DFT results

Within rev-vdW-DF2 in Quantum ESPRESSO on VASP's geometries, an antiparallel bilayer of SnS2 on H-MoTe2 midway between AbA BaC and AbA CbA stacking (stacking notation starts at the bottom, capitals mark anions, common in-plane lattice imposed on the layers) (remark: not checked against measurements; rough, as the gap is nearly or fully closed; sensitive to the choice of valence shells) is found to have a total energy referenced to the AbA BaC-stacked structure of 23.05 meV per unit cell. Within DFT (LDA), an antiparallel bilayer of ZrS2 on H-MoTe2 midway between AbA BaC and AbA CbA stacking (sites lettered from the bottom, anions in capitals, strained to a common lattice) (remark: not checked against measurements; rough, as the gap is nearly or fully closed) is found to have a total energy referenced to the AbA BaC-stacked structure of 3.28 meV per unit cell, a van der Waals gap (distance between facing atomic planes) of 3.112 Å and an electrostatic potential step Δφ across the slab (vacuum above minus below) of -503.0 mV. an antiparallel bilayer of CdI2-type ZnCl2 on H-MoTe2 in AbA CbA stacking (stacking notation starts at the bottom, capitals mark anions, common in-plane lattice imposed on the layers) was studied in rev-vdW-DF2 (remark: not checked against measurements; sensitive to the choice of valence shells), where its total energy referenced to the AbA BaC-stacked structure equals 6.78 meV per unit cell and its van der Waals gap (distance between facing atomic planes) equals 3.408 Å. Within r2SCAN+rVV10, an antiparallel bilayer of HfS2 on H-MoTe2 with its upper layer shifted 7/12 of the cell's long diagonal from AbA AcB stacking (sites lettered from the bottom, anions in capitals, strained to a common lattice, AbA BaC is at 1/3) (remark: not checked against measurements; rough, as the gap is nearly or fully closed) is found to have a total energy referenced to the AbA BaC-stacked structure of 1.10 meV per unit cell, a van der Waals gap (distance between facing atomic planes) of 3.344 Å and an electrostatic potential step Δφ across the slab (vacuum above minus below) of -161.9 mV. Within r2SCAN+rVV10, the PtS2 (top)/H-MoTe2 (bottom) bilayer with antiparallel alignment and AbA AcB stacking (stacking notation starts at the bottom, capitals mark anions, common in-plane lattice imposed on the layers) (remark: not checked against measurements) is found to have a total energy referenced to the AbA BaC-stacked structure of 89.32 meV per unit cell, a van der Waals gap (distance between facing atomic planes) of 3.953 Å and an electrostatic potential step Δφ across the slab (vacuum above minus below) of -115.0 mV. Within DFT (LDA), the MgCl2 (top)/H-MoTe2 (bottom) bilayer with antiparallel alignment and AbA AcB stacking (stacking notation starts at the bottom, capitals mark anions, common in-plane lattice imposed on the layers) (remark: not checked against measurements) is found to have a total energy referenced to the AbA BaC-stacked structure of 41.49 meV per unit cell, a van der Waals gap (distance between facing atomic planes) of 3.897 Å and an electrostatic potential step Δφ across the slab (vacuum above minus below) of 78.9 mV.